Simulation summary

[HSE06] ferroelectric orthorhombic hafnium(IV) oxide, defect pair of H at an interstitial site and a Si atom occupying a Hf lattice site, in its lowest form at each charge (remark: not checked against measurements): relaxation volume (charge +1, Fermi level at the valence band top) = -1.1 Å³, relaxation volume (charge +1, Fermi level at the conduction band bottom) = 0.3 Å³, slope of the formation energy with tensile biaxial strain in the (001) plane (charge +1, Fermi level at the valence band top) = 7 meV/%, slope of the formation energy with tensile strain under uniaxial stress along [100] (charge +1, Fermi level at the valence band top) = -122 meV/%
[DD-r²SCAN] bixbyite diindium trioxide (Ia-3), H at an interstitial site, in its lowest form at each charge (remark: not checked against measurements): relaxation volume (charge +1, Fermi level at the valence band top) = 3.5 Å³, relaxation volume (charge +1, Fermi level at the conduction band bottom) = 9.2 Å³, slope of the formation energy with tensile biaxial strain in the (001) plane (charge +1, Fermi level at the valence band top, minimum over orientations) = -54 meV/%, slope of the formation energy with tensile biaxial strain in the (001) plane (charge +1, Fermi level at the valence band top, maximum over orientations) = -12 meV/%, slope of the formation energy with tensile strain under uniaxial stress along [110] (charge +1, Fermi level at the valence band top, minimum over orientations) = -19 meV/%, slope of the formation energy with tensile strain under uniaxial stress along [110] (charge +1, Fermi level at the valence band top, maximum over orientations) = 0 meV/%